WC run on CdLaZnIn2 (space group I4mm, No. 107) finished: density of states within about 0.2 eV of the Fermi energy = 0.262 states/eV per atom